* NbAc₂LiO₆ (P2₁/c, No. 14): HSE theoretical smallest valence-to-conduction band separation at the same k-point 5.13 eV, bandgap calculated with spin–orbit coupling (SOC) 5.02 eV, theoretical SOC-corrected minimum direct gap 5.07 eV
* Mn₂BiTlCl₈ (P1̄, No. 2): HSE theoretical smallest valence-to-conduction band separation at the same k-point 4.04 eV, bandgap calculated with spin–orbit coupling (SOC) 3.09 eV
* Ir₅Nb₄Sb₅ (I4̄, No. 82): HSE theoretical smallest valence-to-conduction band separation at the same k-point 1.79 eV, bandgap calculated with spin–orbit coupling (SOC) 1.29 eV, theoretical SOC-corrected minimum direct gap 1.67 eV
* YbBe2H6 (P-1): HSE theoretical smallest valence-to-conduction band separation at the same k-point 1.88 eV, bandgap calculated with spin–orbit coupling (SOC) 1.31 eV, theoretical SOC-corrected minimum direct gap 1.34 eV
* CaMgGe2S6 (C2/c): HSE theoretical smallest valence-to-conduction band separation at the same k-point 2.43 eV, bandgap calculated with spin–orbit coupling (SOC) 2.35 eV
* C8H24Cu5N34 (P-1): HSE theoretical smallest valence-to-conduction band separation at the same k-point 2.56 eV
* Cs₂SiTeS₂ (C2/m, No. 12): HSE theoretical smallest valence-to-conduction band separation at the same k-point 3.32 eV, bandgap calculated with spin–orbit coupling (SOC) 3.19 eV, theoretical SOC-corrected minimum direct gap 3.19 eV
* CaRbAsO₄ (Cmcm, No. 63): HSE theoretical smallest valence-to-conduction band separation at the same k-point 5.56 eV, bandgap calculated with spin–orbit coupling (SOC) 5.56 eV
* MoKCsF₆ (P3̄1c, No. 163): HSE theoretical smallest valence-to-conduction band separation at the same k-point 2.30 eV
* Ga₂TlCsBr₈ (R3̄, No. 148): HSE theoretical smallest valence-to-conduction band separation at the same k-point 4.54 eV, bandgap calculated with spin–orbit coupling (SOC) 4.26 eV, theoretical SOC-corrected minimum direct gap 4.41 eV
* TiBa₃S₅ (I4/mcm, No. 140): HSE theoretical smallest valence-to-conduction band separation at the same k-point 2.21 eV, bandgap calculated with spin–orbit coupling (SOC) 2.21 eV
* ordered Sr₀.₅Ca₀.₅IBr (C2/m, No. 12): HSE theoretical smallest valence-to-conduction band separation at the same k-point 5.07 eV, bandgap calculated with spin–orbit coupling (SOC) 4.67 eV, theoretical SOC-corrected minimum direct gap 4.83 eV
* RuSiON₅H₁₂F₇ (Pc, No. 7): HSE theoretical smallest valence-to-conduction band separation at the same k-point 4.66 eV, bandgap calculated with spin–orbit coupling (SOC) 4.62 eV
* C10H14MnO9 (P-1): HSE theoretical smallest valence-to-conduction band separation at the same k-point 4.61 eV
* InGa2Sb3 (Cc): r²SCAN+rVV10 theoretical smallest valence-to-conduction band separation at the same k-point 0.32 eV, bandgap calculated with spin–orbit coupling (SOC) 0.10 eV
* RuNaRb₂F₆ (Fm3̄m, No. 225): HSE theoretical smallest valence-to-conduction band separation at the same k-point 2.70 eV
* HfDy₃Tl₃S₈ (R3̄m, No. 166): HSE (remark: 4f levels left out) theoretical smallest valence-to-conduction band separation at the same k-point 1.75 eV, bandgap calculated with spin–orbit coupling (SOC) 1.71 eV, theoretical SOC-corrected minimum direct gap 1.71 eV
* CaB₂S₄ (Cc, No. 9): r²SCAN theoretical smallest valence-to-conduction band separation at the same k-point 3.18 eV
* Li₅PS₄F₂ (Amm2, No. 38): HSE theoretical smallest valence-to-conduction band separation at the same k-point 3.55 eV, bandgap calculated with spin–orbit coupling (SOC) 3.32 eV
* Na8ZrSi6O18 (R-3m): HSE theoretical smallest valence-to-conduction band separation at the same k-point 6.31 eV, bandgap calculated with spin–orbit coupling (SOC) 6.29 eV
* fergusonite lutetium niobate (C2/c, No. 15): HSE theoretical smallest valence-to-conduction band separation at the same k-point 5.32 eV, bandgap calculated with spin–orbit coupling (SOC) 5.20 eV
* UCs₂OBr₅ (I4mm, No. 107): HSE theoretical smallest valence-to-conduction band separation at the same k-point 3.66 eV
* CrAlLi₂O₄ (P2/m, No. 10): HSE theoretical smallest valence-to-conduction band separation at the same k-point 5.51 eV
* CoBaP₂O₇ (P1̄, No. 2): HSE theoretical smallest valence-to-conduction band separation at the same k-point 4.97 eV
* sodium scandium diphosphate (NaScP₂O₇) (P2₁/c, No. 14): HSE theoretical smallest valence-to-conduction band separation at the same k-point 7.14 eV, bandgap calculated with spin–orbit coupling (SOC) 7.14 eV
* perovskite RhEuO₃: HSE theoretical smallest valence-to-conduction band separation at the same k-point 1.86 eV
* MgRbCs₂I₅ (Immm, No. 71): HSE theoretical smallest valence-to-conduction band separation at the same k-point 4.05 eV, bandgap calculated with spin–orbit coupling (SOC) 3.89 eV, theoretical SOC-corrected minimum direct gap 3.89 eV
* C10H22N4S2 (P21/c): HSE theoretical smallest valence-to-conduction band separation at the same k-point 5.33 eV, bandgap calculated with spin–orbit coupling (SOC) 5.32 eV
* TcCs₂Cl₄F₂ (C2/m, No. 12): HSE theoretical smallest valence-to-conduction band separation at the same k-point 3.31 eV
* TmDy₂N₃ (P3̄m1, No. 164): HSE (remark: 4f levels left out) theoretical smallest valence-to-conduction band separation at the same k-point 1.35 eV
* MgGeP₂O₈ (C2/m, No. 12): HSE theoretical smallest valence-to-conduction band separation at the same k-point 5.65 eV, bandgap calculated with spin–orbit coupling (SOC) 5.52 eV
* MnAsO4 (Pnma): HSE theoretical smallest valence-to-conduction band separation at the same k-point 2.97 eV